| Compound | Space group | Functional | Remark | Result |
|---|---|---|---|---|
| ordered Hg0.25Zn0.75O | Pmn21 | r²SCAN | may be too low, without LO-TO splitting | high-frequency edge of the phonon DOS 551 cm-1 |
| LaNb(PO4)2(SO4) | Cc | r²SCAN | - | high-frequency edge of the phonon DOS 1307 cm-1; ω_LO,max at Γ 1307 cm-1; average phonon frequency ⟨ω⟩ 487 cm-1; Debye characteristic temperature from the first moment of the phonon spectrum 934 K; largest gap in the phonon spectrum 151 cm-1; vibrational zero-point energy 90.5 meV/atom |
| KLi6IrO6 | R-3m | r²SCAN | - | high-frequency edge of the phonon DOS 701 cm-1; ω_LO,max at Γ 690 cm-1; average phonon frequency ⟨ω⟩ 403 cm-1; Debye characteristic temperature from the first moment of the phonon spectrum 774 K; largest gap in the phonon spectrum 0 cm-1; vibrational zero-point energy 75.0 meV/atom |
| Ca2Ru3O8 | C2/m | r²SCAN | - | high-frequency edge of the phonon DOS 664 cm-1; ω_LO,max at Γ 664 cm-1; average phonon frequency ⟨ω⟩ 358 cm-1; Debye characteristic temperature from the first moment of the phonon spectrum 688 K; largest gap in the phonon spectrum 0 cm-1; vibrational zero-point energy 66.7 meV/atom |